Computed values

Compound  Symmetry  Case  Functional  WF [eV]
tetragonal WNb<sub>4</sub>Ge<sub>3</sub>  I4/mcm  (100) surface plane, t<sub>film</sub> = 10.0 Å  vdW-DF2  4.55
trigonal Ni<sub>7</sub>Co<sub>2</sub>  P-31m  (11-20) surface plane, t<sub>film</sub> = 8.5 Å  DFT (r2SCAN)  4.61
tetragonal NiY<sub>2</sub>N<sub>2</sub>  I4/mmm  (110) surface plane, t<sub>film</sub> = 9.7 Å  r2SCAN+rVV10  2.89
tetragonal Au<sub>2</sub>V<sub>3</sub>  I4/mmm  (110) surface plane, t<sub>film</sub> = 6.5 Å  DFT-PBEsol  4.77
rhombohedral AgBaF<sub>6</sub>  R-3m  (11-20) surface plane, t<sub>film</sub> = 3.8 Å  v2-sregTM  7.46
Nb<sub>11</sub>Ta  -  (001)-oriented film, ~15 Å thick, outermost Nb replaced by W  HSEsol  4.10
AlB2-type YB2  P6/mmm  (10-11) surface, 6.8 Å film  SG4  3.26
Ir8Co  I4/mmm  (100) surface, 8.0 Å film  DFT-PBEsol  5.03